According to hybrid DFT (HSE06), a B vacancy complexed with a N vacancy in cubic boron nitride (BN) in F-43m (charge +1, spin 1/2, about Cs symmetry, nucleus: N with 3 B at 1.52 Å, with the most spin) has an isotropic ¹⁴N hfcc of 56.1 MHz, a dipolar hyperfine coupling T of ¹⁴N (A∥ = A_iso + 2T) of 34.0 MHz, a ¹⁴N nuclear quadrupole coupling constant of 2.48 MHz, a quadrupole asymmetry parameter of 0.09, a net spin within the atom's Voronoi cell of 0.637 electrons and an atomic s spin population ρs (PAW sphere) of 0.028 electrons.

At the transition-state theory on r2SCAN+rVV10 level, MoOF4 adsorbed on clean TiN(100) surface (1.16 nm² supercell, gas pressure 10 Pa) (remark: not checked against measurements) shows a log10 θeq of the intact molecule at 250 °C, neglecting reactions of 0.0.

At the transition-state theory on optB88-vdW//r2SCAN+rVV10 level, tricarbonyl(trimethylenemethane)ruthenium adsorbed on a full inhibitor layer of methanesulfonic acid (bound by MeSO3H + NH2* → CH3SO3* + NH3; 3.4 per nm²), less one molecule per cell, on NH2/NH-terminated amorphous Si3N4 (4.3 NH2/nm², 4.3 NH/nm²) (supercell area of 1.16 nm²) (remark: not checked against measurements; one patch of a glass that a learned potential made; the slab has a lower form; with estimated vibrations) shows an Arrhenius Ea for molecular desorption at 250 °C of 0.73 eV, a base-10 logarithm of the rate constant for desorption of the intact molecule in s⁻¹ at 150 °C of 8.9, a base-10 logarithm of the rate constant for desorption of the intact molecule in s⁻¹ at 250 °C of 10.5 and a base-10 logarithm of the rate constant for desorption of the intact molecule in s⁻¹ at 350 °C of 11.7.

According to r2SCAN+rVV10//rev-vdW-DF2, the net deposition reaction WCl5 (g) + 9⁄4 Si2H6 (g) -> WSi2 (s) + 5⁄2 SiCl2 (g) + 27⁄4 H2 (g) (remark: this method missed its lab check, putting depositions too far uphill) has a ΔEel for the reaction of -0.66 eV, a thermodynamic driving force as ΔG of reaction at 200 °C, each gas at 1 bar of -4.26 eV, a thermodynamic driving force as ΔG of reaction at 300 °C, each gas at 1 bar of -4.92 eV and a thermodynamic driving force as ΔG of reaction at 400 °C, each gas at 1 bar of -5.60 eV.

At the DFT (r2SCAN) level, a Sb substitutional complexed with a N interstitial in silicon (Si) (charge +1, Cs symmetry, local vibrational mode: the 2nd highest of 2) shows a mode kinetic energy fraction on the defect N of 0.73, a kinetic energy fraction of the mode localized on a Si neighbor at 1.73 Å from the defect N of 0.17, a kinetic energy fraction of the mode localized on a Si neighbor at 1.74 Å from the defect N of 0.09 and an angle between ⟨100⟩ and the displacement of the defect N atom of 25 degrees.

At the DFT (PBEsol) level, antipolar orthorhombic HfO2 (Pbca) with 3.12% of the cations replaced by Gd and 1.56% of the anions by F (zero pressure, one Hf31GdO63F SQS) (remark: not checked against measurements) shows a shortest cell edge in the pseudocubic setting of 5.004 Å, a middle pseudocubic lattice parameter of 5.061 Å and a largest pseudocubic lattice parameter of 5.228 Å.

At the r2SCAN-D4//ωB97X-D3(BJ) level, the gas-phase dissociative ionization e⁻ + SiF(NMe2) → SiF⁺ + NMe2 + 2 e⁻ (remark: not checked against measurements) shows a thermochemical threshold at 0 K of 11.54 eV.

According to DFT (r2SCAN), S substituting for Si at the coincidence interface of Si-terminated CoSi2(111) with Ti(0001) (most stable site, one solute atom per 0.86 nm², matched at 7:12 surface cells, rotated by 10.9°, Ti strained by -2.2% and -2.2%) (remark: an idealized interface, with no sites tried inside the Ti; the partner has distorted; the host has moments that may be an artifact; the interface was relaxed in a higher electronic state) has a nearest Co neighbor distance of the S solute of 2.26 Å, a nearest Ti neighbor distance of the S solute of 2.30 Å, a nearest Si neighbor distance of the S solute of 2.85 Å, a Bader charge of solute S of -1.34 e, an atomic magnetic moment of the S solute, Hirshfeld partitioning of 0.01 μ_B and a Voronoi atomic volume of segregated S of 13.0 Å3.